1. monoclinic Mo3SSe4Te (Cm), (100) in-plane biaxial strain of -2.4%: GFN1-xTB (tight binding) (remark: doubtful: it relaxed to a cell whose proportions differ from the given one's by over 8%) strain energy per atom 8.432 meV/atom, average of the two in-plane principal stresses (tension taken as positive) -3.093 GPa
2. monoclinic magnesium zinc oxide (Mg3Zn2O5) (C2/m), (010) in-plane biaxial strain of -0.75%: DFT-PBEsol strain energy per atom 1.188 meV/atom, average of the two in-plane principal stresses (tension taken as positive) -2.700 GPa
3. tetragonal rutile tin(IV) oxide, -1.2% strain applied along the [100] axis: DFT (r2SCAN) strain energy per atom 0.693 meV/atom, longitudinal stress in uniaxial tension (+) or compression (−) -1.493 GPa
4. Mg3BN3 (P63/mmc), +0.8% biaxial strain in the (10-10) plane: DFT-PBEsol strain energy per atom 0.887 meV/atom, average of the two in-plane principal stresses (tension taken as positive) 1.429 GPa
5. ScTaO4 (I-4m2), -2.25% uniaxial strain along [001]: PET-OMAD-S (machine-learned potential) strain energy per atom 2.622 meV/atom, longitudinal stress in uniaxial tension (+) or compression (−) -2.886 GPa
6. alpha-SnSe (Pnma), +0.8% uniaxial strain along [100]: rVV10 strain energy per atom 0.246 meV/atom, longitudinal stress in uniaxial tension (+) or compression (−) 0.339 GPa
7. rhombohedral Rb4SeTe (R-3m), (11-20) in-plane biaxial strain of -1.2%: PET-OMat-S+D3(BJ) (machine-learned potential) strain energy per atom 0.853 meV/atom, average of the two in-plane principal stresses (tension taken as positive) -0.252 GPa
8. wolframite indium orthotantalate, (001) in-plane biaxial strain of -0.5%: DFT (r2SCAN) strain energy per atom 0.579 meV/atom, average of the two in-plane principal stresses (tension taken as positive) -1.546 GPa
9. trigonal Al2GaP2As (P3m1), -1% strain applied along the [11-20] axis: GFN1-xTB (tight binding) strain energy per atom 0.632 meV/atom, longitudinal stress in uniaxial tension (+) or compression (−) -0.951 GPa
10. 4H-stannic sulfide, under +1.8% shear between [0001] and [1-100]: DFT (LDA) strain energy per atom 0.296 meV/atom, τ_shear 0.238 GPa
11. pyrite-type SiN2, [110] axis strained by +1.5%, remaining dimensions unchanged: r²SCAN+D3(BJ) strain energy per atom 4.335 meV/atom, longitudinal stress in uniaxial tension (+) or compression (−) 12.60 GPa
12. triclinic HfSnSiGeO7 (P1), -3.6% strain applied along the [001] axis: rev-vdW-DF2 strain energy per atom 5.027 meV/atom, longitudinal stress in uniaxial tension (+) or compression (−) -3.223 GPa